According to r2SCAN+U+rVV10, Al₂Bi₂CaMn₄O₁₆Pb [Pm] has a shear modulus of 56 GPa and a Young's modulus of 146 GPa.